r2SCAN+rVV10 predicts that neutral V(Ga) in CuGa₃As₂Te₂ (P4̄m2, tetragonal) has a total magnetic moment change ΔM upon vacancy formation of 0.00 μB.

r2SCAN+rVV10 gives neutral V(O) in SrSiTeO₆ (P312, trigonal) a total magnetic moment change ΔM upon vacancy formation of 0.00 μB.

r2SCAN predicts that neutral V(N) in lithium titanium nitride (LiTi₂N₃) (Immm, orthorhombic) has a total magnetic moment change ΔM upon vacancy formation of 0.00 μB.

r2SCAN+rVV10 gives neutral V(Al) in silver cadmium aluminum telluride (AgCd₂AlTe₄) (I4̄2m, tetragonal) a total magnetic moment change ΔM upon vacancy formation of 1 μB.

r2SCAN predicts that a neutral Zn vacancy in TiIrZn2 (Fm-3m) has a total magnetic moment change ΔM upon vacancy formation of 0.00 μB.

r2SCAN predicts that neutral V(Ga) in ordered Ga₀.₅Al₀.₅N (P3m1, trigonal) has a total magnetic moment change ΔM upon vacancy formation of 3 μB.

r2SCAN predicts that neutral V(In) in rubidium indium telluride (RbInTe₂) (I4/mcm, tetragonal) has a total magnetic moment change ΔM upon vacancy formation of 1 μB.

r2SCAN+rVV10 gives neutral V(Te) in silver aluminum tin telluride (AgAlSnTe₄) (I4̄, tetragonal) a total magnetic moment change ΔM upon vacancy formation of 0.00 μB.

r2SCAN predicts that neutral V(O) in ordered Sr₀.₅Ca₀.₅RuO₃ (Pmc2₁, orthorhombic) has a total magnetic moment change ΔM upon vacancy formation of 0.00 μB.

r2SCAN+U gives neutral V(O) in lithium lanthanum ruthenium oxide (LiLa₂RuO₆) (P2₁/c, monoclinic) a total magnetic moment change ΔM upon vacancy formation of 2 μB.

r2SCAN gives neutral V(S) in barium magnesium sulfide (BaMg₂S₃) (Immm, orthorhombic) a total magnetic moment change ΔM upon vacancy formation of 0.00 μB.

r2SCAN gives neutral V(Zn) in intermetallic Ca₂Pt₄Zn₃ (Cmce, orthorhombic) a total magnetic moment change ΔM upon vacancy formation of 0.00 μB.

r2SCAN+D4 gives neutral V(Se) in δ-gallium selenide a total magnetic moment change ΔM upon vacancy formation of 0.00 μB.

r2SCAN predicts that neutral V(Cu) in intermetallic Y₆Cu₂Ag (Immm, orthorhombic) has a total magnetic moment change ΔM upon vacancy formation of 0.16 μB.

r2SCAN+rVV10 gives neutral V(Sb) in CaSb₂Te₄ (R3̄m, rhombohedral) a total magnetic moment change ΔM upon vacancy formation of 0.00 μB.

r2SCAN predicts that a neutral Ti vacancy in TiRhSn (F-43m) has a total magnetic moment change ΔM upon vacancy formation of -2.31 μB.